formula & space group & functional & nearest-neighbour bond length d(H–O) [Å] & nearest-neighbour bond length d(C–O) [Å] & d_NN(C–C) [Å] & nearest-neighbour bond length d(C–Br) [Å] & nearest-neighbour bond length d(Na–O) [Å] \\
\hline
Na2C6O4Br2·4H2O & P-1, no. 2 & r2SCAN+rVV10 & 0.97 & 1.24 & 1.40 & 1.90 & 2.31 \\